{"formula": "a-SiO2 with CH3 bonded to surface Si at 4.1 groups/nm²", "case": "C atom (in C4H8O; bonded to 3 H and C) of reacted butanal (turned into C5H11O (with CH3 from the slab, on Si)), adsorption density 0.69 nm⁻²", "xc": "HSE06 ΔSCF on r2SCAN+rVV10 geometries", "remark": "its lab check passed, but had no case like this; one small patch, and a learned potential made the glass; other products may be lower", "core-level C 1s binding energy (from the vacuum level of the adsorbate-free surface, calibrated to one measured line) [eV]": 289.74}